{"formula": "trigonal HfSiC2", "sg": "P3m1, No. 156", "case": "+2% [0001] uniaxial strain", "xc": "DFT (PBEsol)", "calculated minimum direct band gap [eV]": 1.069}
{"formula": "orthorhombic SnMo3S4Se4", "sg": "Pmm2, No. 25", "case": "(010) in-plane biaxial strain of -2.25%", "xc": "PBE+D3(BJ)", "remark": "doubtful", "near-Fermi-level density of states (DOS, window half-width ≈ 0.4 eV) [states/eV per atom]": 0.245, "elastic strain energy [meV per atom]": 10.85}
{"formula": "hexagonal SbVS4", "sg": "P-6m2, No. 187", "case": "ferromagnetic order", "xc": "DFT (r2SCAN)", "total magnetic moment per atom [μB per atom]": 0.17}
{"formula": "orthorhombic BeCd3S2Se2", "sg": "Cmm2, No. 35", "xc": "DFT (r2SCAN)", "CBM effective mass [m_e]": 0.17}